MoAu$_{2}$ (P6/mmm)
functional: DFT (r2SCAN)
formation energy from the elements: 0.34 eV/atom